Computed values

Within HSE, Mg on Al's site in InAlO3 (P63/mmc) (remark: further charges may be stable) is found to have a (0/1-) defect level above the top of the valence band of 0.85 eV and a (0/1-) defect level below the bottom of the conduction band of 3.21 eV.
Within r2SCAN+U, the (010) Co3Cr4(PO4)6 surface (P-1, No. 2) (CrO3-terminated, with P beneath, from the bulk band edges) is found to have an EA of 4.15 eV.
Antisite Sn on the O sublattice in antiperovskite Ca3SnO (Pm-3m, No. 221) (in the growth that favours it most) was studied in r2SCAN with HSE06 band edges, where its defect formation energy ΔHD,q (q = +3, EF = EV) equals 5.96 eV, its defect formation energy ΔHD,q (q = +2, EF = EV) equals 5.24 eV and its defect formation energy ΔHD,q (q = +1, EF = EV) equals 5.12 eV.
Within HSE, the complex formed by an Al dopant on a Si site and an Al dopant on a Si site in zircon-type HfSiO4 is found to have a magnetic moment (q = 0) of 0 μ_B and a magnetic moment (q = -2) of 0 μ_B.
the (100) Zn4P6N12Se surface (I-43m, No. 217) (terminated by 4 N, with 2 Zn beneath, from the bulk band edges) was studied in r²SCAN, where its EA equals 2.40 eV.
Within r²SCAN, the (100) BaSr3Ti4O12 surface (I4mm, No. 107) (Ti4O8-terminated, with BaSr3O4 beneath and, on the other side, BaSr3O4-terminated, with Ti4O8 beneath) is found to have an average surface formation energy of 1.20 J m⁻², a height of occupied surface states above the valence-band maximum (VBM) of 0.93 eV and an azimuthally averaged mean surface stress (tensile > 0) of 2.0 N/m.
An O vacancy defect in monoclinic SrNb2O6 (site 4e at 0.25 0.14 0.37) was studied in r2SCAN with HSE06 band edges (remark: further charges may be stable), where its PL FWHM (300 K, hole capture, initial charge +1) equals 0.57 eV.
Sr on Nd's site in Sr2NdTaO6 (P21/c) was studied in r2SCAN with HSE06 band edges, where its unpaired electron count excluding 4f shells at charge +1 equals 0.00, its unpaired electron count excluding 4f shells at charge 0 equals 1 and its unpaired electron count excluding 4f shells at charge -1 equals 0.00.
Within r²SCAN, the (110) surface of Hf3NbO (Pm-3m) (ending in half a plane of Hf over HfNbO) is found to have a mean tensile surface stress (τ11 + τ22)/2 of 2.2 N/m.
Experimentally, Bi (R-3m) has a work function of 4.23 eV ((111) face). Within r2SCAN+rVV10, the (111) simple cubic Bi surface (terminated by a half layer of Bi, with Bi beneath) is found to have an E_vac − EF of 4.21 eV.
the (100) RuSbS surface (P2_1/c, No. 14) (S-terminated, with Ru beneath) was studied in r²SCAN, where its specific surface energy equals 1.27 J m⁻².
Within r²SCAN, a pair of Al_Ge and Ge_Al antisite defects in Ba3Al2Ge2 (Immm, No. 71) (charge: 0) is found to have an E_f (close antisite pair) of 0.55 eV.
The (031) surface of AuV2S4 (Imm2) (ending in V over S and Au) was studied in r²SCAN, where its E_vac − EF equals 5.22 eV.
Within r2SCAN+rVV10 with HSE06 band edges, a Ni dopant on a Mo site in MoO3-II (P2_1/m, No. 11) (in equilibrium with the phases into which the crystal would decompose) is found to have a midgap formation energy of 3.72 eV.
Within r2SCAN+rVV10, MgHg2Te3 (Cc, No. 9) is found to have an E above hull of 13 meV/atom, a cohesion energy of 2.24 eV per atom, a density of 6.53 g/cm^3 and a SOC-corrected formation energy of -0.445 eV per atom.
Sr2ZnMoO6 (I4/m, No. 87) was studied in r²SCAN, where its dNN(Mo–O) equals 1.91 Å, its dNN(Zn–O) equals 2.07 Å and its dNN(Sr–O) equals 2.59 Å.
A Ti vacancy defect in titanite (CaTiSiO5) (C2/c, No. 15) was studied in r2SCAN with HSE06 band edges, where its (1+/0) defect level above the top of the valence band equals 1.99 eV, its (1+/0) defect level below the bottom of the conduction band equals 2.70 eV, its (0/1-) defect level above the top of the valence band equals 2.01 eV and its (0/1-) defect level below the bottom of the conduction band equals 2.68 eV.
the (001) Nb3S5 surface (P1, No. 1) (Nb-terminated, with S beneath) was studied in r²SCAN, where its E_vac − EF equals 4.53 eV.
Interstitial H in Li4Ta3NbO12 (R3) (in the growth that favours it most) was studied in r2SCAN with HSE06 band edges, where its midgap formation energy equals 0.04 eV.
Interstitial O in LaV2O6(IO3) (Pbcm) was studied in HSE (remark: further charges may be stable), where its (4+/2+) defect level above the top of the valence band equals 0.98 eV, its (4+/2+) defect level below the bottom of the conduction band equals 2.97 eV, its (2+/0) defect level above the top of the valence band equals 1.16 eV, its (2+/0) defect level below the bottom of the conduction band equals 2.80 eV, its (0/2-) defect level above the top of the valence band equals 2.95 eV and its (0/2-) defect level below the bottom of the conduction band equals 1.01 eV.
Within r²SCAN, a neutral As vacancy defect in TiRhAs (Pnma, No. 62) (As-rich) is found to have a formation energy of the unrelaxed defect of 4.14 eV and a ΔM_tot of 0.0 μ_B.
Within r2SCAN+rVV10 with HSE06 band edges, a Fe dopant on a Zn site in Hg3ZnS4 (P-43m, No. 215) (in the growth that favours it most) is found to have a defect formation energy ΔHD,q (q = +1, EF = EV) of -0.65 eV, a defect formation energy ΔHD,q (q = 0, EF = EV) of 0.30 eV and a defect formation energy ΔHD,q (q = -1, EF = EV) of 2.20 eV.
A Pd vacancy defect in Pd3P2S8 (P-3m1, No. 164) was studied in r2SCAN+rVV10 with HSE06 band edges, where its number of unpaired electrons in the +1 charge state equals 1, its number of unpaired electrons in the -1 charge state equals 1 and its number of unpaired electrons in the -2 charge state equals 0.00.
Vacancy-mediated Ca self-diffusion in CaV4O9 (P4/n, No. 85) (ion charge: 2, path: the easiest) was studied in HSE06 on a learned potential's paths, where its migration energy ΔEm equals 4.31 eV.